DFT results

When SiGe4C (P3m1) (4.5 GPa) is calculated with GFN1-xTB (tight binding), the min. optical phonon freq. at Γ (imag. as negative) is 39.39 1/cm.
We ran OFR2 on TiRuNiAl (F-43m) (same cell size and shape as TiFeNiAl) and found that its density of states within about 0.2 eV of the Fermi energy is 0.692 states/eV per atom, its mean Fermi velocity ⟨vF⟩ is 3.431 10⁵ m/s and its largest local spin magnetic moment μ_spin is 0.000 μ_B.
We ran DFT-PBEsol on Au2TiAl (Fm-3m) and found that its min. optical phonon freq. at Γ (imag. as negative) is 81.84 1/cm.
When CaLaPt4 (F-43m) is calculated with DFT-PBEsol, the electrical resistivity at 300 K is 34.0 uOhm cm.
When Ga2AlN2As (Cm) is calculated with PET-OMAD-S (machine-learned potential), the formation energy is -0.52 eV atom⁻¹.
We ran r2SCAN+rVV10 on Pt2Ag3 (R-3m) and found that its density of states within about 0.2 eV of the Fermi energy is 0.356 states/eV per atom.
When InAl3N3As (Pm) (4 GPa) is calculated with AM05, the calculated E_gap is 0.00 eV.
When LiHfIrGe (F-43m) is calculated with BEEF-vdW, the V/N is 15.3 Å3/atom.
We ran DFT-r2SCAN on ordered Mg0.25Cd0.25Zn0.5Se (P3m1) and found that its density is 4.822 g cm⁻³, its avg. NN distance rNN is 2.496 Å, its a is 4.128 Å, its cell length c is 13.61 Å and its mean distance between the selenium site and the 4 closest atoms is 2.538 Å.
We ran DFT-PBEsol on tantala (Cmmm) (starting from the P2/m structure) and found that its relative energy E_rel (reference: Cmmm structure) is 0.00 meV atom⁻¹.
We ran r2SCAN+D3(BJ) on Bi4Sb2S3 (P-3m1) and found that its conduction-band effective mass is 0.11 m0.
When SrNi2In2 (I4/mmm) is calculated with HSEsol, the V/N is 20.2 Å3/atom.
When MoCoPt2 (Cmcm) is calculated with DFT-HSE06, the density of states within about 0.4 eV of the Fermi energy is 0.366 states/eV per atom, the spin polarization near EF is 57.32 % and the largest local spin magnetic moment μ_spin is 2.429 μ_B.
When In3Al4P4As3 (R3m) (4 GPa) is calculated with DFT-HSE06, the calculated E_gap is 1.39 eV.
We ran DFT-PBEsol on Hg4AsP7 (P1) (remark: doubtful) and found that its average high-frequency dielectric constant is 13.79 and its polarization-averaged long-wavelength refractive index is 3.713.
When half-Heusler TiIrSb (2 GPa) is calculated with DFT-PBEsol, the min. optical phonon freq. at Γ (imag. as negative) is 198.3 1/cm.
We ran WC on AgCu (Pm-3m) and found that its c44 is 81.53 GPa and its Voigt-Reuss-Hill Poisson ratio ν_VRH is 0.402.
When pentacopper silicide (P-62m) is calculated with DFT-HSE06, the calculated E_gap is 0.00 eV.
When ordered In0.4Ga0.4Al0.2P (I-4m2) is calculated with DFT-r2SCAN, the formation energy is -0.48 eV atom⁻¹.
When ordered Mg0.5Cd0.5Se (Pc) is calculated with DFT-r2SCAN, the formation energy is -1.05 eV atom⁻¹.
We ran DFT-PBEsol on Be2Ta (P6/mmm) (same cell size and shape as Be2Zr) and found that its density of states within about 0.2 eV of the Fermi energy is 0.395 states/eV per atom, its mean Fermi velocity ⟨vF⟩ is 4.914 10⁵ m/s, its Drude plasma energy ħω_p averaged over directions is 4.530 eV, its intraband plasma frequency ωp (E ∥ ab) is 3.534 eV, its Drude ħω_p (c-axis component) is 6.049 eV and its direction-averaged ρλ is 12.79 10⁻¹⁶ Ω m².
When CsGaAsH (P3m1) is calculated with DFT (LDA), the conduction-band effective mass is 0.08 m0.
When TiAuGa2 (P4/mmm) (same cell size and shape as TiAuAl2) is calculated with BLYP, the min. optical phonon freq. at Γ (imag. as negative) is 69.78 1/cm.
We ran DFT-PBEsol on FeNbO4 (Cmmm) (remark: not the ground state) and found that its density of states within about 0.2 eV of the Fermi energy is 0.296 states/eV per atom, its spin polarization near EF is -54.55 %, its isotropic shear modulus μ (Hill approximation) is 86.29 GPa, its E_Hill is 224.8 GPa, its largest local spin magnetic moment μ_spin is 3.800 μ_B and its Voigt-Reuss-Hill Poisson ratio ν_VRH is 0.303.